DFT results

Calculations on BaPbMo₂O₈ (space group I4̄, no. 82) with vdW-DF-C09 yield a directionally averaged hole effective mass (harmonic mean) of 2.815 m_e and an excess enthalpy over a mechanical mixture of I41/a PbMoO₄ and I41/a BaMoO₄ of 5.399 meV/atom. Calculations on RbKZn₂P₂ (space group P3̄m1, no. 164) with optB86b-vdW yield a directionally averaged hole effective mass (harmonic mean) of 0.179 m_e. Calculations on Cd₂Zn₃S₃Se₂ (space group Imm2, no. 44) with TASK yield a directionally averaged hole effective mass (harmonic mean) of 0.488 m_e. With DFT-r2SCAN, we obtain for Mg₂GeO₄ (magnesium orthogermanate) (space group P3̄m1, no. 164) a directionally averaged hole effective mass (harmonic mean) of 9.294 m_e and a Γ-point frequency of the computational cell's topmost phonon branch of 800.9 cm-1. Calculations on BeAg₂TiS₄ (space group I4̄2m, no. 121) with DFT-r2SCAN yield a directionally averaged hole effective mass (harmonic mean) of 2.967 m_e. With DFT-r2SCAN, we obtain for NaAgLiRhH₆ (space group F4̄3m, no. 216) a directionally averaged hole effective mass (harmonic mean) of 0.948 m_e and a Γ-point frequency of the computational cell's topmost phonon branch of 2058 cm-1. With DFT-r2SCAN, we obtain for SrPbSSe (space group R3m, no. 160) a directionally averaged hole effective mass (harmonic mean) of 0.392 m_e. With DFT-PBEsol, we obtain for Sc₂Tl₂SSe₃ (space group P3m1, no. 156) a directionally averaged hole effective mass (harmonic mean) of 0.245 m_e, a G_Hill of 28.72 GPa, a polycrystalline Young's modulus (Hill) of 72.55 GPa, an elastic tensor component C11 of 84.97 GPa and an elastic tensor component C12 of 29.87 GPa. With TASK, we obtain for ZnSiSe₃ (space group R3̄, no. 148) a directionally averaged hole effective mass (harmonic mean) of 0.400 m_e. Calculations on SnGeSi₂O₈ (space group Cmmm, no. 65) with DFT (LDA) yield a directionally averaged hole effective mass (harmonic mean) of 1.320 m_e. Calculations on BeGePAs (space group I212121) with DFT-r2SCAN yield a directionally averaged hole effective mass (harmonic mean) of 0.240 m_e. With DFT (LDA), we obtain for Al₂Se₂Te (space group I4₁md, no. 109) a directionally averaged hole effective mass (harmonic mean) of 1.482 m_e. With N12, we obtain for Sn₅SSe₃Te (space group R3m, no. 160) (remark: doubtful: the gap is so narrow that the bands may be inverted) a directionally averaged hole effective mass (harmonic mean) of 0.184 m_e. With r2SCAN+rVV10, we obtain for TiPb₂O₆ (space group P3̄1m, no. 162) a directionally averaged hole effective mass (harmonic mean) of 0.835 m_e. With DFT-PBEsol, we obtain for CsRb₃HFBr₂ (space group Pm, no. 6) (remark: doubtful) a directionally averaged hole effective mass (harmonic mean) of 2.466 m_e. With DFT-r2SCAN, we obtain for KRbTlI3 (space group C2/c) (remark: doubtful) a directionally averaged hole effective mass (harmonic mean) of 1.018 m_e. With DFT (LDA), we obtain for ScTaO₄ (scandium tantalate) (space group Cmmm, no. 65) a directionally averaged hole effective mass (harmonic mean) of 2.039 m_e, a G_Hill of 98.64 GPa, a polycrystalline Young's modulus (Hill) of 257.3 GPa, a Poisson's ratio (Voigt–Reuss–Hill average) of 0.304 and a polycrystalline P-wave velocity of 7.112 km/s. With optPBE-vdW, we obtain for Ag₂InGaSSe₃ (space group P1, no. 1) (remark: doubtful: the gap is so narrow that the bands may be inverted) a directionally averaged hole effective mass (harmonic mean) of 0.112 m_e. With DFT-r2SCAN, we obtain for AlInF₄ (space group C2/c, no. 15) (remark: doubtful) a directionally averaged hole effective mass (harmonic mean) of 1.185 m_e. Calculations on TiSi₄C₅ (space group Imm2, no. 44) with AK13 yield a directionally averaged hole effective mass (harmonic mean) of 0.905 m_e. With r2SCAN+D3(BJ), we obtain for CsRb₂LaI₆ (space group R3, no. 146) a directionally averaged hole effective mass (harmonic mean) of 6.799 m_e. Calculations on Mg₃BN₃ (magnesium boron nitride) (space group P4/mmm, no. 123) with MS0 (remark: doubtful) yield a directionally averaged hole effective mass (harmonic mean) of 0.837 m_e. With DFT-r2SCAN, we obtain for AgBi₃O₆ (space group P2/m, no. 10) (remark: doubtful) a directionally averaged hole effective mass (harmonic mean) of 2.785 m_e. Calculations on KSrP (space group R3̄m, no. 166) with DFT-PBEsol (remark: doubtful) yield a directionally averaged hole effective mass (harmonic mean) of 1.494 m_e. Calculations on MgHgSn₂P₄ (space group I4̄, no. 82) with DFT-r2SCAN yield a directionally averaged hole effective mass (harmonic mean) of 0.239 m_e and a Γ-point frequency of the computational cell's topmost phonon branch of 365.3 cm-1. With DFT-HSE06, we obtain for Ag₃PS₄ (silver thiophosphate) (space group I4̄2m, no. 121) (remark: doubtful) a directionally averaged hole effective mass (harmonic mean) of 0.754 m_e. With DFT-r2SCAN, we obtain for LiGaF₄ (space group Cmmm, no. 65) a directionally averaged hole effective mass (harmonic mean) of 3.144 m_e. With DFT (LDA), we obtain for CdZn₃Se₂STe (space group Cm, no. 8) a directionally averaged hole effective mass (harmonic mean) of 0.200 m_e. Calculations on Li₂AgAuZrS₄ (space group I222, no. 23) with DFT-r2SCAN yield a directionally averaged hole effective mass (harmonic mean) of 0.795 m_e. Calculations on CdSiS₃ (space group R3̄, no. 148) with PBEsol+D3(BJ) yield a directionally averaged hole effective mass (harmonic mean) of 0.614 m_e. Calculations on GdOH (space group P4/nmm, no. 129) with DFT-PBEsol (remark: doubtful) yield a directionally averaged hole effective mass (harmonic mean) of 1.162 m_e. With DFT (LDA), we obtain for CsRbH₂I₄ (space group I422, no. 97) a directionally averaged hole effective mass (harmonic mean) of 0.700 m_e, a G_Hill of 5.18 GPa, a polycrystalline Young's modulus (Hill) of 13.76 GPa, an elastic tensor component C11 of 23.18 GPa and an elastic tensor component C12 of 13.47 GPa.